Simulation summary

## diamond-cubic Ge [Fd-3m], Sb on Ge's site next to interstitial O, at the measured lattice, charge +1, atom: Sb with 4 Ge at 2.58 to 2.63 Å and 1 O at 2.89 Å, part of the defect
r2SCAN results
Bader charge of Sb (ground state): 0.04 e

## tungsten [Pm-3n], Sb at a substitutional site, most favorable crystallographically distinct site
r2SCAN results
Bader charge of Sb: -0.58 e
magnetic moment of Sb: 0 μB
relaxation volume: 2.7 Å³
shortest Sb-W distance: 2.87 Å

## excess Sb atom dissolved in P-doped SiO2 glass with P:Si of 1:8, charge state q = -1, lowest-energy site per supercell, averaged over supercells
r2SCAN results
remark: the glass is a bond-switching model
Bader charge of Sb: 0.96 e
net spin moment: 0.0 μB

## hydroxylated α-cristobalite SiO2(101) (single silanols, 4.9 OH/nm²), Sb atom (in C4H10O2Sb; bonded to 2 O, and to O of the surface) of the adsorbed product of the step O-H* + Sb(OEt)3 → O-Sb(OEt)2* + EtOH, surface coverage 0.61 nm⁻²
r2SCAN on r2SCAN+rVV10 geometries results
remark: the product may have lower forms; less sure, as electrons probably drifted into a level that the hole pulls down
Bader charge of Sb (with the core hole, counting its charge): 2.35 e
adsorbate's gain of Bader electrons with the core hole (which overstates the charge transfer): 0.23

## Sb on Ti's site in amorphous Ti47N33O20, mean over sites
r2SCAN results
remark: a learned potential made the glass
Bader charge of Sb: 0.39 e
Bader volume of Sb: 19.6 Å³
magnetic moment of Sb: 0 μB
distance from Sb to its nearest atom: 2.15 Å

## zinc-blende gallium antimonide [F-43m], complex of a vacancy on the Sb sublattice and a vacancy on the Ga sublattice, charge 0, atom: Sb with 4 Ga at 2.62 to 2.69 Å, 4.4 Å from the defect
r2SCAN results
Bader charge of Sb (ground state): -0.33 e
change in the Bader charge of Sb (from the perfect crystal): -0.02 e

## tantalum hemicarbide [P-3m1], interstitial Sb diffusion
r2SCAN results
Bader charge of Sb (in the lowest state): -0.98 e
magnetic moment of Sb (in the lowest state): 0 μB
relaxation volume (in the lowest state): 26.7 Å³
shortest Sb-Ta distance (in the lowest state): 2.49 Å
shortest Sb-C distance (in the lowest state): 3.12 Å

## amorphous Zr41Si11N48 with one Zr atom replaced by Sb, averaged over the different sites
r2SCAN results
remark: a learned potential made the glass
Bader charge of Sb: 0.77 e
Bader volume of Sb: 22.7 Å³
magnetic moment of Sb: 0 μB
distance from Sb to its nearest atom: 2.12 Å